crystal & space group & case & functional & cell volume per atom [Å3/atom] \\
\hline
HfS2Se2W & P3m1 & at 2 GPa & PBE+D3(BJ) & 19.7 \\